Simulation summary

compound; symmetry; system; method; calculated smallest direct gap [eV]
LiTlCd2F4Cl2; I4mm; at 1 GPa; HSE06; 4.822